Simulation summary

When TiVGa5 (space group Pmc21) (+2% biaxial strain in the (010) plane, other dimensions held) is calculated with DFT-PBEsol, the calculated E_gap is 0.00 eV.
When N8Si5Zr (space group Pm, #6) is calculated with HSE06@PBE, the calculated E_gap is 4.02 eV.